Q: What does r2SCAN+rVV10 give for TaW6Co in P4/mmm (on the lattice of TaW6Mo)?
A: The magnetic moment per atom is 0.27 μ_B/atom.

Task: estimate the r2SCAN+rVV10 result for NiC2N2SeS in Cm, monoclinic (spins up-up-down).
Answer: magnetic moment per atom 0.10 μ_B/atom

Task: estimate the PBEsol result for Pd3V in Pm-3m, cubic (-0.5% biaxial strain in the (001) plane).
Answer: magnetic moment per atom 0.31 μ_B/atom

Q: What does LDA give for Bi2RuNiO6 in P4/mmm?
A: The magnetic moment per atom is 0.23 μ_B/atom.

Task: estimate the LDA result for IrRuNb2O8 in Imm2, orthorhombic (+1% biaxial strain in the (001) plane).
Answer: magnetic moment per atom 0.04 μ_B/atom

Q: What does PBEsol+SOC give for Fe3CaO4 in Pm-3m, cubic (spins up-up-down)?
A: The magnetic moment per atom is 0.50 μ_B/atom.

Task: estimate the r²SCAN result for FeLaO3 in R-3c, rhombohedral.
Answer: magnetic moment per atom 0.98 μ_B/atom
In the lab, FeLaO3 (orthorhombic perovskite, Pnma) shows a saturation moment per atom of 0.0088 μB (single crystal, in a saturating field, weak ferromagnetic moment of canted antiferromagnet).

Task: estimate the WC result for CoFe3Si4 in R3, rhombohedral (+3.6% biaxial strain in the (0001) plane).
Answer: magnetic moment per atom 0.29 μ_B/atom